Simulation summary

We ran hybrid DFT (HSE06) on the (101) surface of TlCdBr3 [Pnma] (ending in Tl over Br, Tl, Br, Br and Cd, from the bulk band edges) and found that its electron affinity χ is 1.8 eV.
When Sb substituting for Ge in beta-germanium disulphide (4e position (0.34, 0.5, 0.7), grown under conditions most conducive to this defect) is calculated with r2SCAN+rVV10 with HSE06 band edges, the defect formation energy of the +1 charge state for EF at the valence band edge is -0.42 eV, the defect formation energy of the 0 charge state for EF at the valence band edge is 1.16 eV and the defect formation energy of the -1 charge state for EF at the valence band edge is 3.20 eV.
When an interstitial Cu atom in zinc-blende indium monophosphide (in the growth environment that most promotes this defect) is calculated with r2SCAN+rVV10 with HSE06 band edges, the defect formation energy of the +1 charge state for EF at the valence band edge is 0.32 eV and the defect formation energy of the 0 charge state for EF at the valence band edge is 1.72 eV.
When a self-trapped electron in Y(SeO3)F [P21/m] is calculated with DFT (r2SCAN), the trapping energy E_trap is 1.41 eV, the depth of the level below the bottom of the conduction band is 3.78 eV, the distortion energy E_dist is 2.37 eV and the activation energy for hopping is 0.76 eV.
When a Ba-on-Ca antisite in Al₂CaBa₂P₄ [C2/m] (in the growth environment that most promotes this defect) is calculated with r2SCAN+rVV10 with HSE06 band edges, the midgap formation energy is 1.08 eV.
When the (100) surface plane of Rb₂WO₄ (dirubidium tungstate) [C2/m] (top layer Rb, then O, from the bulk band edges) is calculated with hybrid DFT (HSE06), the ionization energy is 5.7 eV.
When Re₂AgNaO₈ [C2/m] is calculated with r2SCAN+rVV10, the average volume per atom is 15 Å³ per atom.
When P substituting for N in CsN₂H₅ [Pnma] (4c (0.14, 0.25, 0.38)) is calculated with r2SCAN with HSE06 band edges, the ZPL position for electron capture by a center of charge +1 is 2.99 eV, the relaxation energy for electron capture in charge state +1 is 1.44 eV, the avg. phonon energy (e⁻ capture at q = +1) is 51 meV, the classical barrier for nonradiative electron capture in the +1 charge state is 0.41 eV, the vertical emission energy for radiative electron capture by the +1 state is 1.55 eV and the full width at half maximum of the emission band at 300 K for electron capture at charge +1 is 0.74 eV.